Computed values

## film of LuPd(100) [Pm-3m] on V2C(111) [Pbcn]
r2SCAN+rVV10 results
work of separation: 3.48 J/m²
shortest distance across: 2.34 Å
contact potential: 0.11 eV

## film of Be(10-10) [P63/mmc] on Pd2Ge(11-21) [P-62m]
r2SCAN+rVV10 results
work of separation: 2.96 J/m²
shortest distance across: 2.21 Å
contact potential: -0.34 eV

## film of SrTiO3(100) [Pm-3m] on GaSb(100) [F-43m]
r2SCAN+rVV10 results
work of separation: 0.77 J/m²
shortest distance across: 2.02 Å
interface dipole: -0.59 eV

## film of Zr3GeO8(001) [I-42m] on TaON(100) [P21/c]
r2SCAN+rVV10 results
work of separation: 3.03 J/m²
shortest distance across: 2.02 Å
interface dipole: -0.69 eV

## Pm-3m YPd3(100) on P21/m HfSe3(001)
r2SCAN+rVV10 results
remark: this method failed a lab check: work of separation
work of separation: 1.69 J/m²

## film of CdSe(110) [F-43m] on MgO(100) [Fm-3m]
r2SCAN+rVV10 results
work of separation: 0.35 J/m²
shortest distance across: 2.42 Å
interface dipole: 0.95 eV

## film of RbBr(110) [Fm-3m] on BaTiO3(110) [P4mm]
r2SCAN+rVV10 results
work of separation: 0.63 J/m²
shortest distance across: 2.70 Å
interface dipole: -0.21 eV

## film of Bi2Se3(0001) [R-3m] on Cu2CdSiTe4(110) [I-42m]
r2SCAN+rVV10 results
work of separation: 0.27 J/m²
shortest distance across: 2.39 Å
interface dipole: -0.21 eV